orthorhombic Bi5 Sr1 [Cmmm]
functional: r2SCAN+rVV10
intensity reflection coefficient at 450 nm: 72 %
intensity reflection coefficient at 550 nm: 73 %
intensity reflection coefficient at 633 nm: 71 %
intensity reflection coefficient at 650 nm: 71 %

La2MgIr4Si3 [P-4m2]
functional: r2SCAN meta-GGA
intensity reflection coefficient at 450 nm: 46 %
intensity reflection coefficient at 550 nm: 46 %
intensity reflection coefficient at 633 nm: 47 %
intensity reflection coefficient at 650 nm: 48 %

trigonal Al6 B1 Ta10 [P-31m]
functional: r2SCAN meta-GGA
intensity reflection coefficient at 450 nm: 52 %
intensity reflection coefficient at 550 nm: 54 %
intensity reflection coefficient at 633 nm: 57 %
intensity reflection coefficient at 650 nm: 57 %

tetragonal Cu4 Mo1 [I4/mmm]
functional: r2SCAN meta-GGA
intensity reflection coefficient at 450 nm: 56 %
intensity reflection coefficient at 550 nm: 63 %
intensity reflection coefficient at 633 nm: 68 %
intensity reflection coefficient at 650 nm: 67 %

monoclinic Ca3 Cu1 Si3 [C2/m]
functional: r2SCAN meta-GGA
intensity reflection coefficient at 450 nm: 47 %
intensity reflection coefficient at 550 nm: 43 %
intensity reflection coefficient at 633 nm: 40 %
intensity reflection coefficient at 650 nm: 39 %

orthorhombic B2 Mo1 Sc1 [Amm2]
functional: r2SCAN meta-GGA
intensity reflection coefficient at 450 nm: 44 %
intensity reflection coefficient at 550 nm: 45 %
intensity reflection coefficient at 633 nm: 48 %
intensity reflection coefficient at 650 nm: 49 %

orthorhombic Al3 Ir1 Sc4 [Pmmm]
functional: r2SCAN meta-GGA
intensity reflection coefficient at 450 nm: 54 %
intensity reflection coefficient at 550 nm: 56 %
intensity reflection coefficient at 633 nm: 56 %
intensity reflection coefficient at 650 nm: 56 %

HfTi2V [P4/mmm]
functional: r2SCAN meta-GGA
intensity reflection coefficient at 450 nm: 47 %
intensity reflection coefficient at 550 nm: 48 %
intensity reflection coefficient at 633 nm: 49 %
intensity reflection coefficient at 650 nm: 50 %

cubic Fe [Fd-3m]
functional: r2SCAN meta-GGA
intensity reflection coefficient at 450 nm: 47 %
intensity reflection coefficient at 550 nm: 59 %
intensity reflection coefficient at 633 nm: 64 %
intensity reflection coefficient at 650 nm: 64 %

orthorhombic Ga1 Si3 Y2 [Imm2]
functional: r2SCAN meta-GGA
intensity reflection coefficient at 450 nm: 50 %
intensity reflection coefficient at 550 nm: 55 %
intensity reflection coefficient at 633 nm: 56 %
intensity reflection coefficient at 650 nm: 56 %

hexagonal S1 Ti1 [P63/mmc]
functional: r2SCAN meta-GGA
intensity reflection coefficient at 450 nm: 51 %
intensity reflection coefficient at 550 nm: 54 %
intensity reflection coefficient at 633 nm: 56 %
intensity reflection coefficient at 650 nm: 57 %

tetragonal La1 Pd2 Sn2 [I4/mmm]
functional: r2SCAN meta-GGA
intensity reflection coefficient at 450 nm: 32 %
intensity reflection coefficient at 550 nm: 42 %
intensity reflection coefficient at 633 nm: 49 %
intensity reflection coefficient at 650 nm: 49 %